Simulation summary

Task: estimate the PBEsol ΔSCF on r2SCAN+rVV10 geometries result for a Mo atom (bonded to 6 F, and to O of the surface) of intact adsorbed MoF6 on hydroxylated (001) face of anatase-phase TiO$_2$ bearing 4.7 terminal OH groups per square nanometer (adsorption density 0.78 nm⁻²) (remark: its lab check passed, but had no case like this; the real surface's full reconstruction is left out; its calibration, in a metal, may not carry over; at best metastable, as a reacted form is lower; less sure, as electrons probably drifted into a level that the hole pulls down; functionals disagree widely; less sure for a transition metal in a compound).
Answer: BE(Mo 3d5/2) relative to E$_{vac}$ of the surface prior to adsorption (single-line experimental calibration) 239.66 eV

Q: What does HSE06 give for In on Ga's site next to Mn on Ga's site in wurtzite GaN (P63mc) (charge -1, spin 5/2, about Cs symmetry, nucleus: In with 4 N at 2.08 to 2.11 Å, part of the defect, 3.21 Å from the atom with the most spin) (remark: the isotropic part lacks core polarization)?
A: The ¹¹⁵In HFC tensor principal value closest to zero is 7.30 MHz, the A(¹¹⁵In) principal value (second largest in magnitude) is 8.34 MHz and the largest-magnitude principal value of the ¹¹⁵In hyperfine tensor is 9.64 MHz.